[r2SCAN meta-GGA] RbNaCa2Re2O10 (P4/nmm, tetragonal): density = 4.29 g/cm³, energy above competing phases = 16 meV/atom, cohesive energy = 5.42 eV/atom
[r2SCAN+rVV10] Zr2O2SeS (P4mm, tetragonal): net moment = 0.00 μB/atom
[HSE06 hybrid DFT] strontium carbide (SrC2) (P3121, trigonal): calculated least direct gap = 4.02 eV
[r2SCAN meta-GGA] calcium lanthanum zirconium oxide (CaLa2ZrO6) (Ibca, orthorhombic), (111) face: ionization energy = 4.99 eV
[r2SCAN+D4] Ti2GeTe2 (P-3c1, trigonal), (0001) face: surface energy = 0.14 J/m2
[r2SCAN+rVV10] TaOI3 (P63/mcm): bulk modulus = 20 GPa
[r2SCAN+U] Li3MnScTiO6 (C2): density = 3.75 g/cm³, energy above competing phases = 39 meV/atom
[r2SCAN, harmonic] scandium cobalt gallium silicide (Sc9Co4Ga2Si) (P4/mmm, tetragonal): lowest optical phonon at Γ (negative if imaginary) by r2SCAN = 86 cm⁻¹, highest phonon at Γ without the LO shift by r2SCAN = 287 cm⁻¹, lowest phonon among the waves that double the cell (negative if imaginary) by r2SCAN = 37 cm⁻¹, most imaginary phonon (negative, or 0 if there is none) by r2SCAN = 0 cm⁻¹, top of the phonon spectrum by r2SCAN = 294 cm⁻¹, mean phonon frequency by r2SCAN = 178 cm⁻¹